{"compound": "Tl3TaSe4", "space_group": "I-43m", "method": "r2SCAN and r2SCAN+rVV10", "remark": "signs depend on the cell's orientation", "Pockels coefficient (r41) [pm/V]": -0.34}
{"compound": "Ba2MgAsP", "space_group": "Cmc21, No. 36", "method": "r2SCAN and r2SCAN+rVV10", "remark": "signs depend on the cell's orientation", "Pockels coefficient (r33) [pm/V]": -4.49, "Pockels coefficient (r23) [pm/V]": 1.96, "Pockels coefficient (r42) [pm/V]": 1.94, "Pockels coefficient (r13) [pm/V]": 1.65, "Pockels coefficient (r51) [pm/V]": 1.28}